Computed values

When substitutional Al on an In site with added H near the amorphous HfO$_2$/amorphous In$_2$O$_3$ interface (3.0 Å into the amorphous In2O3 from interface 1) is calculated with HSE06 (remark: one site in one model; shallow levels aren't counted), the equilibrium trap charge state with E$_F$ at E$_v$ of a-In$_2$O$_3$ is 3 e and the thermodynamically stable charge state for E$_F$ at the a-In$_2$O$_3$ CBM is 1 e.